DFT results

Calculations on Mn in bcc Mo (at the Σ3 (110) twist GB) (substituted for Mo, areal solute concentration 2.37 atoms/nm²) with LDA + Landauer transport (remark: the same calculation in r2SCAN missed its lab check on pure metals' clean boundaries; the functionals differ widely on the added resistance; what a magnetic solute adds depends strongly on the functional; the functionals differ on the solute's moment; may not be converged) yield a specific resistance added to the clean boundary's of 0.067 fΩ m², a specific resistance of 0.794 fΩ m², a mean electron reflection probability of 49.1 % and a Landauer conductance per area of 0.6176 ×10¹⁵ S/m².
With PBEsol + Landauer transport, we obtain for Mo at the Σ9 (114)[1-10] symmetric tilt grain boundary in bcc W (substituting for W, 1.17 solute atoms per nm²) (remark: the same calculation in r2SCAN missed its lab check on pure metals' clean boundaries; may not be converged) a specific resistance added to the clean boundary's of 0 fΩ m², a specific resistance of 1.22 fΩ m², a mean electron reflection probability of 53.8 % and a Landauer conductance per area of 0.4401 ×10¹⁵ S/m².